Simulation summary

compound	system	functional	remark	result
atomic N adsorbed on bare CoSi2(111), ending in a Si-Co-Si trilayer	coverage 0.91 per nm²	r2SCAN+rVV10	a bond of the surface opens	closest bonding distance of adsorbate N to surface Si 1.79 Å
SiMe3(NMe2) adsorbed on bare NiSi(010), in the setting Pnma, whose b is the shortest axis	coverage 0.89 per nm², intact	r2SCAN+rVV10	the thin slab distorts; the surface is metastable, as it has a lower form	closest bonding distance of adsorbate N to surface Si 2.02 Å; largest change in silicon-nitrogen bond length on adsorption 0.130 Å; largest change in carbon-nitrogen bond length on adsorption 0.045 Å; largest change in silicon-carbon bond length on adsorption -0.025 Å